crystal; symmetry; case; functional; remark; ω_max(Γ) [cm⁻¹]
SrAg6Sn2; P4/mmm, no. 123; -; SevenNet-l3i5 (machine-learned potential); "doubtful: it relaxed to a cell whose proportions differ from the given one's by over 8%; without LO-TO splitting"; 137
CrFe2Ni9; P4/mmm, no. 123; -; LDA; without LO-TO splitting; 296
Co3Ni8; C2/m; -; SevenNet-l3i5 (machine-learned potential); without LO-TO splitting; 306
C10H8Br2Cl2N2Pd; P-1, no. 2; pressure: 1 GPa; r2SCAN+D3(BJ); without LO-TO splitting; 3227
MnCr6Al6; Immm; -; PET-OMat-S (machine-learned potential); without LO-TO splitting; 415
K4WO5; I4, no. 79; -; SevenNet-l3i5 (machine-learned potential); without LO-TO splitting; 766
Pb2MgSn2Se5; R-3m, no. 166; -; PET-OMat-S (machine-learned potential); without LO-TO splitting; 225
Sr2NiAg; P63/mmc, no. 194; -; PBEsol; without LO-TO splitting; 201
Sc4FePd2Zn; R-3m, no. 166; -; PET-OMat-S (machine-learned potential); without LO-TO splitting; 246
ZrCuSi; P63/mmc, no. 194; -; HSE06; without LO-TO splitting; 378
ordered BiOCl0.5Br0.5; -; 2D sheet, +1% equibiaxial in-plane strain; PBEsol; without LO-TO splitting; 511
TaNbO; P4mm, no. 99; -; HSE06+D3(BJ); without LO-TO splitting; 505